With DD-RSH-CAM, we obtain for NbGaF₆ (niobium gallium fluoride) (R3̄) a calculated bandgap of 6.81 eV.
Calculations on SnZrSe₃Te (P3m1) with mBEEF yield a mean density of states in a window of roughly ±0.2 eV centred on EF of 0.175 states/eV per atom.
Calculations on cristobalite-type AlPO₄ (I4̄) (+1.5% uniaxial strain along [100]) with HSE06 yield a calculated direct band gap of 7.456 eV, a strain-induced change in total energy of 0.336 meV/atom and a σ (uniaxial, tension positive) of 0.867 GPa.
Calculations on PtS (platinum sulfide) (P4₂/m) (-3% uniaxial strain along [110]) with HSE06 yield a calculated direct band gap of 1.248 eV. When unstrained PtS (P42/mmc) is measured, the optical gap is 0.8 eV (300 K, direct).
Calculations on AgSnGaF₆ (silver tin gallium fluoride) (P312) with mBEEF yield a volume per atom of 15.5 Å³/atom.
Calculations on double perovskite CaHe₂ZrF₆ with HSE06 yield a calculated direct band gap of 9.248 eV.
With PET-OMAD-S (machine-learned potential), we obtain for Ti₅Al₂ intermetallic (C2/m) (at 6 GPa) a wavenumber of the lowest-lying optical phonon at the Brillouin zone centre (negative if imaginary) of 171.5 1/cm.
With r²SCAN-L, we obtain for IrPd₃ intermetallic (Pm3̄m) a volume per atom of 15.0 Å³/atom.
Calculations on YScTi intermetallic (I4mm) with PBEsol yield a Debye temperature from elastic constants of 298.5 K.
Calculations on FrKI2 (R-3m) (+1.5% biaxial strain in the (0001) plane) with PBEsol yield a static dielectric constant of 5.9.
With LDA, we obtain for Mg₂Ge₂PBi₃ (C2) a calculated bandgap of 0.00 eV.
Calculations on PtTiS₂Se₂ (P3̄m1) with rev-vdW-DF2 yield a volume per atom of 20.5 Å³/atom.
With HSE06, we obtain for Ga₂TaNbO₈ (gallium tantalum niobium oxide) (P2) a volume per atom of 10.6 Å³/atom.
Calculations on PbCd₄Se₅ (lead cadmium selenide) (Imm2) (+3.6% shear strain between [100] and [010]) with HSE06 yield an average nearest-neighbor distance ⟨dNN⟩ of 2.686 angstrom, a smallest first-neighbour distance of cadmium of 2.652 angstrom and a distance from cadmium to the furthest atom in its first coordination sphere of 2.714 angstrom.
With r²SCAN, we obtain for NiB (nickel boride) (I4₁/amd) an isotropic aggregate VS of 3.989 km s⁻¹ and a Debye temperature from elastic constants of 667.0 K.
With PBEsol, we obtain for Ni₃Fe₃SbAs₂ (P6̄2m) (remark: not the ground state) a c13 of 124.3 GPa, a c33 of 180.7 GPa, a c44 of 27.00 GPa, a largest normal-mode wavenumber at the simulation cell's Brillouin-zone center of 312.9 1/cm, a largest single-site spin moment (m_max) of 2.255 μB and a Poisson's ratio (Hill) of 0.393.